{"formula": "pair of neutral Zn and Se atoms in vacuum", "case": "spin treatment: unrestricted, state: lowest found", "xc": "scalar-relativistic r²SCAN", "expectation value of S² at a separation of 1.2 Å": 0.00, "expectation value of S² at a separation of 1.3 Å": 0.00, "expectation value of S² at a separation of 1.4 Å": 0.00, "expectation value of S² at a separation of 1.5 Å": 0.00, "expectation value of S² at a separation of 1.6 Å": 0.00, "expectation value of S² at a separation of 1.8 Å": 0.00}
{"formula": "pair of neutral Rb and Au atoms in vacuum", "case": "spin treatment: unrestricted, state: lowest found", "xc": "scalar-relativistic r²SCAN", "expectation value of S² at a separation of 1.4 Å": 0.00, "expectation value of S² at a separation of 1.5 Å": 0.00, "expectation value of S² at a separation of 1.6 Å": 0.00, "expectation value of S² at a separation of 1.8 Å": 0.00, "expectation value of S² at a separation of 2 Å": 0.00, "expectation value of S² at a separation of 2.2 Å": 0.00}
{"formula": "pair of neutral Pd and Ir atoms in vacuum", "case": "spin treatment: unrestricted, state: lowest found", "xc": "scalar-relativistic r²SCAN", "expectation value of S² at a separation of 1.5 Å": 3.77, "expectation value of S² at a separation of 1.6 Å": 3.77, "expectation value of S² at a separation of 1.8 Å": 3.77, "expectation value of S² at a separation of 2 Å": 3.78, "expectation value of S² at a separation of 2.2 Å": 3.81}
{"formula": "pair of neutral Ca and Ag atoms in vacuum", "case": "spin treatment: unrestricted, state: lowest found", "xc": "scalar-relativistic r²SCAN", "expectation value of S² at a separation of 0.6 Å": 3.75, "expectation value of S² at a separation of 0.7 Å": 0.76, "expectation value of S² at a separation of 0.8 Å": 0.76, "expectation value of S² at a separation of 0.9 Å": 0.76, "expectation value of S² at a separation of 1 Å": 0.76, "expectation value of S² at a separation of 1.1 Å": 0.76}
{"formula": "pair of neutral F and Bi atoms in vacuum", "case": "spin treatment: unrestricted, state: lowest found", "xc": "scalar-relativistic r²SCAN", "expectation value of S² at a separation of 1.2 Å": 2.01, "expectation value of S² at a separation of 1.3 Å": 2.01, "expectation value of S² at a separation of 1.4 Å": 2.01, "expectation value of S² at a separation of 1.5 Å": 2.01, "expectation value of S² at a separation of 1.6 Å": 2.01, "expectation value of S² at a separation of 1.8 Å": 2.01}
{"formula": "pair of neutral Mg and Ru atoms in vacuum", "case": "spin treatment: unrestricted, state: lowest found", "xc": "scalar-relativistic r²SCAN", "expectation value of S² at a separation of 0.5 Å": 0.00, "expectation value of S² at a separation of 0.6 Å": 0.62, "expectation value of S² at a separation of 0.7 Å": 2.19, "expectation value of S² at a separation of 0.8 Å": 2.02, "expectation value of S² at a separation of 0.9 Å": 0.00, "expectation value of S² at a separation of 1 Å": 0.00}
{"formula": "an isolated pair of neutral Si and Ga atoms", "case": "lowest electronic state found, spin-unrestricted", "xc": "scalar-relativistic r²SCAN", "expectation value of S² at a separation of 0.5 Å": 0.76, "expectation value of S² at a separation of 0.6 Å": 0.76, "expectation value of S² at a separation of 0.7 Å": 0.76, "expectation value of S² at a separation of 0.8 Å": 0.76, "expectation value of S² at a separation of 0.9 Å": 0.76, "expectation value of S² at a separation of 1 Å": 0.76}
{"formula": "pair of neutral Li and Zn atoms in vacuum", "case": "spin treatment: unrestricted, state: lowest found", "xc": "scalar-relativistic r²SCAN", "expectation value of S² at a separation of 1.3 Å": 0.76, "expectation value of S² at a separation of 1.4 Å": 0.76, "expectation value of S² at a separation of 1.5 Å": 0.76, "expectation value of S² at a separation of 1.6 Å": 0.76, "expectation value of S² at a separation of 1.8 Å": 0.76, "expectation value of S² at a separation of 2 Å": 0.76}
{"formula": "pair of neutral Cu and Kr atoms in vacuum", "case": "spin treatment: unrestricted, state: lowest found", "xc": "scalar-relativistic r²SCAN", "expectation value of S² at a separation of 0.25 Å": 0.76, "expectation value of S² at a separation of 0.3 Å": 0.75, "expectation value of S² at a separation of 0.35 Å": 0.76, "expectation value of S² at a separation of 0.4 Å": 0.76, "expectation value of S² at a separation of 0.45 Å": 3.75, "expectation value of S² at a separation of 0.5 Å": 0.76}
{"formula": "pair of neutral Fe and Mo atoms in vacuum", "case": "spin treatment: unrestricted, state: lowest found", "xc": "scalar-relativistic r²SCAN", "expectation value of S² at a separation of 1.2 Å": 2.34, "expectation value of S² at a separation of 1.3 Å": 2.31, "expectation value of S² at a separation of 1.4 Å": 2.23, "expectation value of S² at a separation of 1.5 Å": 2.16, "expectation value of S² at a separation of 1.6 Å": 2.11, "expectation value of S² at a separation of 1.8 Å": 3.11}
{"formula": "pair of neutral Be and I atoms in vacuum", "case": "spin treatment: unrestricted, state: lowest found", "xc": "scalar-relativistic r²SCAN", "expectation value of S² at a separation of 0.125 Å": 0.75, "expectation value of S² at a separation of 0.15 Å": 0.75, "expectation value of S² at a separation of 0.2 Å": 0.75, "expectation value of S² at a separation of 0.25 Å": 0.75, "expectation value of S² at a separation of 0.35 Å": 0.75, "expectation value of S² at a separation of 0.4 Å": 0.75}
{"formula": "pair of neutral Mg and Lu atoms in vacuum", "case": "spin treatment: unrestricted, state: lowest found", "xc": "scalar-relativistic r²SCAN", "expectation value of S² at a separation of 0.25 Å": 0.78, "expectation value of S² at a separation of 0.3 Å": 0.75, "expectation value of S² at a separation of 0.35 Å": 0.75, "expectation value of S² at a separation of 0.4 Å": 0.75, "expectation value of S² at a separation of 0.45 Å": 0.75, "expectation value of S² at a separation of 0.5 Å": 0.75}